Relaxed structures from a DFT study of atomic Cl adsorbed on Al/Rh-terminated RhAl(110) precovered with 7.9 CH per nm²

They can include metastable forms and reference structures, such as a clean host or a free molecule. Learned potentials proposed many of the starting structures, and made any amorphous part.

A slab (Al32C8ClH8Rh32), relaxed in rev-vdW-DF2 with the first 32 atoms held:
81
Lattice="10.3569 0 0 -3.4523 9.7646 0 0 0 22.5" pbc="T T F"
Rh 0.863 1.221 6
Al 3.452 1.221 6
Rh 6.042 1.221 6
Al 8.631 1.221 6
Al 0 3.662 6
Rh 2.589 3.662 6
Al 5.178 3.662 6
Rh 7.768 3.662 6
Rh -0.863 6.103 6
Al 1.726 6.103 6
Rh 4.315 6.103 6
Al 6.905 6.103 6
Al -1.726 8.544 6
Rh 0.863 8.544 6
Al 3.452 8.544 6
Rh 6.042 8.544 6
Al 0 0 8.114
Rh 2.589 0 8.114
Al 5.178 0 8.114
Rh 7.768 0 8.114
Rh -0.863 2.441 8.114
Al 1.726 2.441 8.114
Rh 4.315 2.441 8.114
Al 6.905 2.441 8.114
Al -1.726 4.882 8.114
Rh 0.863 4.882 8.114
Al 3.452 4.882 8.114
Rh 6.042 4.882 8.114
Rh -2.589 7.324 8.114
Al 0 7.324 8.114
Rh 2.589 7.324 8.114
Al 5.179 7.324 8.114
Rh 2.6 3.677 10.147
Rh 4.303 6.085 10.148
Rh 0.85 1.202 10.198
Al 3.412 1.222 10.217
Al 8.601 1.248 10.199
Al 0.015 3.624 10.217
Al 5.164 3.672 10.216
Al 1.741 6.092 10.215
Al 6.898 6.132 10.214
Al -1.69 8.525 10.2
Al 3.482 8.548 10.214
Rh 6.041 8.544 10.229
Rh 6.003 1.238 10.28
Rh 7.745 3.692 10.28
Rh -0.833 6.073 10.279
Rh 0.899 8.533 10.279
Rh 4.064 2.445 12.284
Rh 0.95 4.646 12.284
Rh 5.976 5.104 12.284
Rh 2.82 7.336 12.284
Al 0.023 0.032 12.372
Rh 2.476 0.049 12.384
Al 5.159 0.01 12.419
Rh 7.867 0.035 12.37
Rh -0.779 2.351 12.384
Al -1.71 4.867 12.419
Al 3.446 4.873 12.374
Rh -2.589 7.429 12.37
Al 6.606 2.651 12.474
Al 0.297 7.112 12.474
Al 5.447 7.703 13
C 2.474 3.498 13.455
C 4.388 6.206 13.487
C 3.846 0.916 13.63
C 7.951 1.749 13.552
C -0.418 3.931 13.63
C 7.377 5.811 13.61
C -1.002 8.079 13.552
C 3.02 8.892 13.61
Al 1.369 1.936 13.771
H 2.769 3.914 14.441
H 4.218 5.966 14.549
H 8.119 1.644 14.632
H -1.157 8.203 14.632
H 3.8 1.001 14.724
H -0.322 3.916 14.724
H 7.236 5.876 14.696
H 3.128 8.781 14.696
Cl 0.935 1.32 15.801

A slab (Al32C8ClH8Rh32), relaxed in rev-vdW-DF2 with the first 32 atoms held:
81
Lattice="10.3569 0 0 -3.4523 9.7646 0 0 0 22.5" pbc="T T F"
Rh 0.863 1.221 6
Al 3.452 1.221 6
Rh 6.042 1.221 6
Al 8.631 1.221 6
Al 0 3.662 6
Rh 2.589 3.662 6
Al 5.178 3.662 6
Rh 7.768 3.662 6
Rh -0.863 6.103 6
Al 1.726 6.103 6
Rh 4.315 6.103 6
Al 6.905 6.103 6
Al -1.726 8.544 6
Rh 0.863 8.544 6
Al 3.452 8.544 6
Rh 6.042 8.544 6
Al 0 0 8.114
Rh 2.589 0 8.114
Al 5.178 0 8.114
Rh 7.768 0 8.114
Rh -0.863 2.441 8.114
Al 1.726 2.441 8.114
Rh 4.315 2.441 8.114
Al 6.905 2.441 8.114
Al -1.726 4.882 8.114
Rh 0.863 4.882 8.114
Al 3.452 4.882 8.114
Rh 6.042 4.882 8.114
Rh -2.589 7.324 8.114
Al 0 7.324 8.114
Rh 2.589 7.324 8.114
Al 5.179 7.324 8.114
Al 3.473 1.223 10.209
Al 8.652 1.261 10.249
Al 0.031 3.67 10.23
Al 5.202 3.665 10.155
Al 1.691 6.078 10.197
Rh 4.273 6.094 10.22
Al 6.893 6.138 10.181
Al -1.772 8.524 10.181
Al 3.424 8.536 10.192
Rh 6.016 8.576 10.181
Rh 0.885 1.249 10.252
Rh 6.045 1.201 10.258
Rh 2.618 3.637 10.252
Rh 7.767 3.684 10.256
Rh -0.889 6.12 10.267
Rh 0.848 8.56 10.266
Rh -0.781 2.599 12.348
Rh 4.608 2.651 12.336
Rh 6.007 4.987 12.3
Rh -1.116 9.586 12.3
Rh 4.248 9.629 12.268
Al 3.426 4.878 12.384
Rh 0.778 4.995 12.392
Rh 2.438 7.348 12.376
Rh 7.493 7.404 12.374
Al 5.051 0.11 12.507
Al -0.068 0.2 12.517
Al 2.034 2.265 12.525
Al 7.036 2.402 12.493
Al -1.7 4.938 12.469
Al 4.962 7.209 12.475
Al -0.08 7.27 12.534
C 3.568 1.121 13.417
C 5.878 8.594 13.506
C 0.796 3.291 13.562
C 7.341 5.751 13.641
C 2.916 8.883 13.635
C 4.813 4.085 13.686
C 2.261 5.771 13.674
C -1.414 8.155 13.673
H 3.522 1.136 14.515
Cl 8.091 2.495 14.512
H 0.57 3.377 14.633
H 5.846 8.545 14.605
H 7.137 5.881 14.711
H -1.619 8.289 14.743
H 3.19 8.755 14.69
H 4.871 4.075 14.783
H 2.129 5.819 14.76

A slab (Al32C8ClH8Rh32), relaxed in rev-vdW-DF2 with the first 32 atoms held:
81
Lattice="10.3569 0 0 -3.4523 9.7646 0 0 0 22.5" pbc="T T F"
Rh 0.863 1.221 6
Al 3.452 1.221 6
Rh 6.042 1.221 6
Al 8.631 1.221 6
Al 0 3.662 6
Rh 2.589 3.662 6
Al 5.178 3.662 6
Rh 7.768 3.662 6
Rh -0.863 6.103 6
Al 1.726 6.103 6
Rh 4.315 6.103 6
Al 6.905 6.103 6
Al -1.726 8.544 6
Rh 0.863 8.544 6
Al 3.452 8.544 6
Rh 6.042 8.544 6
Al 0 0 8.114
Rh 2.589 0 8.114
Al 5.178 0 8.114
Rh 7.768 0 8.114
Rh -0.863 2.441 8.114
Al 1.726 2.441 8.114
Rh 4.315 2.441 8.114
Al 6.905 2.441 8.114
Al -1.726 4.882 8.114
Rh 0.863 4.882 8.114
Al 3.452 4.882 8.114
Rh 6.042 4.882 8.114
Rh -2.589 7.324 8.114
Al 0 7.324 8.114
Rh 2.589 7.324 8.114
Al 5.179 7.324 8.114
Rh 0.853 1.208 10.148
Rh 6.054 8.562 10.149
Al 8.628 1.211 10.19
Al 3.428 1.252 10.218
Al 0.038 3.65 10.218
Al 5.194 3.637 10.218
Rh 2.608 3.688 10.195
Al 1.697 6.109 10.218
Rh 4.32 6.109 10.227
Al 6.888 6.11 10.216
Al -1.734 8.538 10.191
Al 3.464 8.53 10.216
Rh 6.032 1.204 10.305
Rh 7.775 3.65 10.255
Rh -0.876 6.089 10.305
Rh 0.849 8.547 10.254
Rh 2.522 0.163 12.255
Rh -0.689 2.432 12.255
Rh 7.578 7.362 12.284
Rh 4.415 9.599 12.284
Al 5.169 0.031 12.426
Al 0.066 0.095 12.358
Rh 4.154 2.536 12.406
Rh 1.006 4.761 12.406
Al -1.694 4.884 12.426
Al 3.486 4.931 12.426
Rh 5.961 4.894 12.364
Rh 2.627 7.253 12.364
Al 7.136 2.264 12.486
Al -0.244 7.483 12.486
Al 4.972 7.032 12.963
C 5.789 3.179 13.548
C 1.068 6.518 13.548
C 6.032 8.531 13.477
C 3.819 0.91 13.622
C 2.562 3.624 13.592
C -0.416 3.904 13.622
C 7.355 5.785 13.605
C 3.002 8.864 13.605
Al 1.441 2.039 13.751
H 6.208 8.779 14.536
H 5.606 3.301 14.624
H 2.831 4.004 14.601
H 1.244 6.386 14.624
H 3.771 0.965 14.719
H -0.348 3.876 14.718
H 7.244 5.914 14.689
H 3.16 8.802 14.689
Cl 0.97 1.372 15.756

A slab (Al32C8ClH8Rh32), relaxed in rev-vdW-DF2 with the first 32 atoms held:
81
Lattice="10.3569 0 0 -3.4523 9.7646 0 0 0 22.5" pbc="T T F"
Rh 0.863 1.221 6
Al 3.452 1.221 6
Rh 6.042 1.221 6
Al 8.631 1.221 6
Al 0 3.662 6
Rh 2.589 3.662 6
Al 5.178 3.662 6
Rh 7.768 3.662 6
Rh -0.863 6.103 6
Al 1.726 6.103 6
Rh 4.315 6.103 6
Al 6.905 6.103 6
Al -1.726 8.544 6
Rh 0.863 8.544 6
Al 3.452 8.544 6
Rh 6.042 8.544 6
Al 0 0 8.114
Rh 2.589 0 8.114
Al 5.178 0 8.114
Rh 7.768 0 8.114
Rh -0.863 2.441 8.114
Al 1.726 2.441 8.114
Rh 4.315 2.441 8.114
Al 6.905 2.441 8.114
Al -1.726 4.882 8.114
Rh 0.863 4.882 8.114
Al 3.452 4.882 8.114
Rh 6.042 4.882 8.114
Rh -2.589 7.324 8.114
Al 0 7.324 8.114
Rh 2.589 7.324 8.114
Al 5.179 7.324 8.114
Al 6.878 6.128 10.148
Rh 6.029 1.201 10.194
Al 8.624 1.241 10.2
Al 0.042 3.641 10.164
Al 5.191 3.651 10.197
Rh 7.809 3.683 10.211
Rh -0.889 6.096 10.195
Al 1.723 6.104 10.24
Al -1.718 8.533 10.204
Rh 0.868 8.536 10.209
Rh 0.881 1.184 10.299
Al 3.463 1.206 10.259
Rh 2.637 3.633 10.254
Rh 4.294 6.106 10.264
Al 3.437 8.534 10.262
Rh 6.033 8.574 10.273
Rh 0.856 4.697 12.242
Rh 7.784 0.203 12.298
Rh 6.083 4.96 12.276
Rh 7.701 7.242 12.339
Rh 2.5 7.366 12.327
Rh -0.754 2.429 12.394
Rh 4.583 2.487 12.397
Al 7.104 2.679 12.449
Al -1.71 4.877 12.374
Al -0.07 7.006 12.433
Rh -0.797 9.467 12.415
Al 5.205 0.041 12.526
Al 1.807 2.408 12.454
Al 3.322 4.939 12.458
Al 5.119 7.383 12.456
Al -3.434 9.72 12.477
C 6.223 1.369 13.531
C 3.128 1.452 13.481
C 0.821 8.344 13.475
C 4.689 4.137 13.593
C 9.125 0.916 13.679
C -0.508 4.009 13.676
C 7.388 5.707 13.675
C -2.206 8.749 13.68
H 3.358 1.294 14.543
Cl 4.015 7.355 14.45
H 6.235 1.339 14.629
H 0.907 8.39 14.569
H 8.872 1.034 14.74
H 4.924 4.035 14.66
H -2.02 8.586 14.749
H -0.37 3.962 14.762
H 7.246 5.77 14.76
